Simulation summary

gaseous Cl2O, name: dichlorine monoxide
functional: ωB97X-D3(BJ)
O-Cl distance (center to ligand): 1.681 Å
Cl-O-Cl angle: 112 degrees